Calculated properties

pristine TiN(100) after an uptake of 8.4 F atoms nm⁻², recoil ejection of TiF from the surface, 10.97 eV of recoil energy imparted along the outward normal to the entire TiF moiety, attached via 5 Ti–N bonds with its Ti lying 1.77 Å beneath the topmost atom, 0.71 nm² simulation cell, 0 K, single run
functional: r²SCAN molecular dynamics
largest displacement in the slab (as the TiF comes clear): 0.61 Å

NH2,H-passivated GaN(10-10) (1 NH2 per outermost Ga, 1 H per outermost N), recoil ejection of Ga(NH2) from the surface, 12.65 eV of recoil energy imparted along the outward normal to the entire Ga(NH2) moiety, attached via 3 Ga–N bonds with its Ga lying 2.47 Å beneath the topmost atom, 0.99 nm² simulation cell, 0 K, single run
functional: r²SCAN molecular dynamics
remark: may be off, as the trajectory didn't conserve energy well
largest displacement in the slab (as the Ga(NH2) comes clear): 2.10 Å